| compound | space group | case | theory | remark | result |
|---|---|---|---|---|---|
| wurtzite GaN | P63mc | Al on Ga's site next to interstitial N, charge +1, Cs symmetry, local vibrational mode: the 2nd highest of 6, mainly a stretch of N-Al | r2SCAN | may lie within the host's longitudinal optical band | squared amplitude of the normalised mass-weighted eigenvector on one N atom at a distance of 1.85 Å from the defect Al 0.34; proportion of the vibrational mode's kinetic energy localised on the aluminum of the defect 0.23; KE(N)/KE(mode) for N at 1.86 Å from defect Al (higher ratio of 2 such atoms) 0.11; proportion of the vibrational mode's kinetic energy carried by an N neighbour 1.86 Å away from the Al of the defect (lesser share of 2 such neighbours) 0.09; angle between the c axis and the displacement of the defect Al atom 90 deg |
| Ge (germanium) | - | substitutional carbon dopant neighboring a substitutional phosphorus dopant (C(Ge)–P(Ge)), at the measured lattice, charge -1, C3v symmetry, local vibrational mode: the highest of 2, 2-fold degenerate | r2SCAN | - | proportion of the vibrational mode's kinetic energy localised on the carbon of the defect 0.93; fraction of the mode's kinetic energy on a Ge atom 1.95 Å from the defect's C atom (largest fraction among 3 such atoms) 0.02; mode KE fraction on one Ge at 1.95 Å from defect C (2nd highest of 3 values) 0.02; mode KE fraction on one Ge at 1.95 Å from defect C (3rd highest of 3 values) 0.02 |
| baddeleyite-type hafnium(IV) oxide | - | silicon on the hafnium site neighboring tungsten on the hafnium site (Si(Hf)–W(Hf)), charge +1, C1 symmetry, local vibrational mode: the highest of 2, mainly a stretch of O-Si | r2SCAN | - | squared amplitude of the normalised mass-weighted eigenvector on one O atom at a distance of 1.64 Å from the defect Si 0.73; proportion of the vibrational mode's kinetic energy localised on the silicon of the defect 0.19; squared amplitude of the normalised mass-weighted eigenvector on one O atom at a distance of 1.71 Å from the defect Si 0.04 |